{"compound": "zinc cobalt fluoride (ZnCo3F8)", "space_group": "C222", "method": "r2SCAN+U", "E_hull [meV/atom]": 86, "volumetric mass density [g/cm³]": 4.16}